bixbyite indium(III) oxide, substitutional Gd impurity at the In site (Gd$_\text{In}$), C2-symmetric In site, neutral by r2SCAN => shortest Gd–O distance around Gd (×2) 2.22 Å, Gd–O stretching force constant for the 2 nearest O neighbors 6.2 eV/Å², interatomic distance r(Gd–O) to the 3rd through 4th closest O atoms 2.27 Å, k$_{stretch}$(Gd–O) for the 3rd–4th nearest O 5.2 eV/Å², Gd–O distance (5th to 6th nearest O atoms) 2.33 Å, Gd–O stretching force constant for the 5th to 6th nearest O atoms 3.5 eV/Å²
β-Ga2O3 in C2/m, Gd on Ga's site, octahedral Ga site, neutral by HSE06 => shortest Gd–O distance around Gd (×3) 2.16 Å, Gd–O stretching force constant for the 3 nearest O neighbors 9.3 eV/Å², 4th shortest Gd–O interatomic distance 2.28 Å, Gd–O stretching force constant for the 4th nearest O atom 4.7 eV/Å², Gd–O distance (5th to 6th nearest O atoms) 2.31 Å, Gd–O stretching force constant for the 5th to 6th nearest O atoms 3.6 eV/Å²